Simulation summary

When Ni_3 on the (101) face of α-cristobalite SiO2, single silanol number 4.9 OH/nm² (lowest flat-lying form) is calculated with r2SCAN+rVV10 (remark: the flat form isn't level), the shortest Ni-Ni distance in the cluster is 2.15 Å, the minimum distance to surface O atoms is 1.92 Å, the overall charge state of the cluster from Bader charge analysis is 0.13 e, the cluster net spin magnetic moment from Hirshfeld analysis is 2.0 μB and the adhesion energy from a single-point free-cluster reference at the supported geometry (positive if bound) is 1.93 eV.

When Ni_6 on NH-terminated TiN(111), NH filling every site of the next N layer (lowest flat-lying form) is calculated with r2SCAN+rVV10 (remark: a lower flat form between the capping groups may have been missed; an idealized termination), the shortest Ni-Ni distance in the cluster is 2.22 Å, the minimum distance to surface H atoms is 2.15 Å, the overall charge state of the cluster from Bader charge analysis is -0.30 e, the cluster net spin magnetic moment from Hirshfeld analysis is 5.1 μB and the adhesion energy from a single-point free-cluster reference at the supported geometry (positive if bound) is 1.62 eV.